Computed values

Q: What does r2SCAN give for Zn substituting for Ag (site 2 of 2) in MgAg2GeSe4 in I-4 (1 in 8)?
A: The unit cell dimension a is 5.971 angstrom, the lattice constant c is 11.56 angstrom, the doped-site bond distance d_avg, averaged over the 4 nearest neighbours is 2.495 angstrom and the relative change in mean atomic volume is -0.272 %.

Task: estimate the r2SCAN result for Ag2CuAl2 in Imm2, no. 44.
Answer: unit cell dimension a 2.933 angstrom, b 3.774 angstrom and lattice constant c 13.87 angstrom

Q: What does r2SCAN give for Pt5CdP in P4/mmm, no. 123?
A: The unit cell dimension a is 3.935 angstrom and the lattice constant c is 7.101 angstrom.

Task: estimate the PBEsol result for Hf2MnCo3 in R-3m.
Answer: unit cell dimension a 4.884 angstrom and lattice constant c 11.53 angstrom

Q: What does r2SCAN+rVV10 give for sulfur incorporated on the selenium sublattice (S_Se) in alpha-GeSe (substituted fraction x = 1/16)?
A: The unit cell dimension a is 10.97 angstrom, the b is 3.781 angstrom, the lattice constant c is 4.558 angstrom, the doped-site bond distance d_avg, averaged over the 3 nearest neighbours is 2.437 angstrom and the relative change in mean atomic volume is -0.572 %.

Q: What does r2SCAN give for magnesium incorporated on the indium sublattice (Mg_In) in AuAg3In in R3m, no. 160 (substituted fraction x = 1/7)?
A: The unit cell dimension a is 3.001 angstrom, the lattice constant c is 35.36 angstrom, the doped-site bond distance d_avg, averaged over the 12 nearest neighbours is 2.972 angstrom and the relative change in mean atomic volume is -1.093 %.

Task: estimate the r2SCAN+D3(BJ) result for gold incorporated on the selenium sublattice (Au_Se) (site 2 of 2) in ε-GaSe (substituted fraction x = 1/16).
Answer: unit cell dimension a 3.763 angstrom, lattice constant c 15.79 angstrom, doped-site bond distance d_avg, averaged over the 3 nearest neighbours 2.506 angstrom and relative change in mean atomic volume -1.376 %

Q: What does r2SCAN give for Ti5Ga3 in C2/c, no. 15?
A: The unit cell dimension a is 11.36 angstrom, the b is 10.23 angstrom and the lattice constant c is 4.955 angstrom.

Q: What does r2SCAN give for Si7C3 in I-4m2, no. 119?
A: The unit cell dimension a is 3.358 angstrom and the lattice constant c is 24.21 angstrom.

Q: What does r2SCAN give for Cd5Hg3Se6Te2 in P1?
A: The unit cell dimension a is 4.433 angstrom, the b is 9.855 angstrom and the lattice constant c is 11.71 angstrom.

When TiAl (tetragonal P4/mmm) is measured, a = 2.831, c = 4.067 Å (phase in multiphase Ta-doped Ti-Al alloy, XRD Rietveld refinement).
Task: estimate the PBEsol result for gamma-TiAl.
Answer: unit cell dimension a 2.796 angstrom and lattice constant c 4.037 angstrom

Q: What does r2SCAN give for cadmium incorporated on the gold sublattice (Cd_Au) in AuCuF6 in R-3, no. 148 (substituted fraction x = 1/4)?
A: The unit cell dimension a is 5.174 angstrom.

Task: estimate the r2SCAN result for TiMo3N4 in P63/mmc, no. 194.
Answer: unit cell dimension a 5.705 angstrom and lattice constant c 5.606 angstrom

Task: estimate the r2SCAN result for silver incorporated on the gold sublattice (Ag_Au) (5-fold site) in Sr2Au3Sn4Ge in C222, no. 21 (substituted fraction x = 1/9).
Answer: unit cell dimension a 6.696 angstrom, b 6.709 angstrom, lattice constant c 11.35 angstrom, doped-site bond distance d_avg, averaged over the 5 nearest neighbours 2.805 angstrom and relative change in mean atomic volume 0.181 %

Q: What does r2SCAN give for calcium incorporated on the strontium sublattice (Ca_Sr) in Sr2PdCuAs2 in P-6m2, no. 187 (substituted fraction x = 1/8)?
A: The unit cell dimension a is 4.251 angstrom, the lattice constant c is 8.745 angstrom, the doped-site bond distance d_avg, averaged over the 12 nearest neighbours is 3.259 angstrom and the relative change in mean atomic volume is -1.202 %.

Q: What does r2SCAN give for gold incorporated on the magnesium sublattice (Au_Mg) (site 1 of 2) in clinoenstatite-type MgGeO3 (substituted fraction x = 1/8)?
A: The unit cell dimension a is 9.693 angstrom, the b is 9.149 angstrom, the lattice constant c is 5.171 angstrom, the doped-site bond distance d_avg, averaged over the 6 nearest neighbours is 2.286 angstrom and the relative change in mean atomic volume is 3.403 %.

Q: What does r2SCAN give for SrTiF5 in C2/c, no. 15?
A: The unit cell dimension a is 6.800 angstrom, the b is 7.229 angstrom and the lattice constant c is 7.583 angstrom.

Q: What does r2SCAN give for Mg2MoPd9 in P4/mmm, no. 123?
A: The unit cell dimension a is 3.904 angstrom and the lattice constant c is 11.87 angstrom.

Task: estimate the r2SCAN result for In2Al3P3As2 in Cm.
Answer: unit cell dimension a 13.36 angstrom, b 4.044 angstrom, lattice constant c 9.928 angstrom and conventional unit cell angle β 119.3 deg

Task: estimate the r2SCAN result for magnesium incorporated on the indium sublattice (Mg_In) in ScIr2In in Fm-3m, no. 225 (substituted fraction x = 1/8).
Answer: unit cell dimension a 6.402 angstrom, doped-site bond distance d_avg, averaged over the 8 nearest neighbours 2.738 angstrom and relative change in mean atomic volume -0.647 %

Q: What does r2SCAN give for NbTa4Mo in P-1?
A: The unit cell dimension a is 4.613 angstrom, the b is 5.434 angstrom, the lattice constant c is 5.442 angstrom, the crystal density is 14.34 g/cm^3, the mean nearest-neighbour (NN) spacing is 2.782 angstrom and the average distance from Nb to its 8 nearest neighbors is 2.842 angstrom.

Q: What does rVV10 give for germanium incorporated on the indium sublattice (Ge_In) in Bi2Te3-type In2Te3 (substituted fraction x = 1/14)?
A: The unit cell dimension a is 4.378 angstrom, the lattice constant c is 28.95 angstrom, the doped-site bond distance d_avg, averaged over the 6 nearest neighbours is 3.063 angstrom and the relative change in mean atomic volume is -0.510 %.

Q: What does r2SCAN+D3(BJ) give for LaHBr2 in P63/mmc, no. 194?
A: The unit cell dimension a is 4.094 angstrom and the lattice constant c is 14.00 angstrom.

Task: estimate the r2SCAN result for lanthanum incorporated on the calcium sublattice (La_Ca) in CaPtSiGe2 in I4mm, no. 107 (20% La-doped).
Answer: unit cell dimension a 4.400 angstrom, lattice constant c 9.871 angstrom, doped-site bond distance d_avg, averaged over the 18 nearest neighbours 3.382 angstrom and relative change in mean atomic volume 0.580 %